r2SCAN+rVV10 predicts that the reaction O-SiH(NMe2)2* + N2O → O-Si(NMe2)2(OH)* + N2 (oxidant's insertion; following O-H* + SiH(NMe2)3 → O-SiH(NMe2)2* + HNMe2; the grafted Si is bonded to one O of the surface) on α-cristobalite SiO2(101) with 4.9 single silanols per nm² (1.63 nm² cell) has a Bader charge of the reacting Si atom at the transition state of 3.11 e, a Bader charge of the reacting H atom at the transition state of -0.41 e, a Bader charge of the reacting N atom at the transition state of 0.06 e and a Bader charge of the reacting O atom at the transition state of -0.52 e.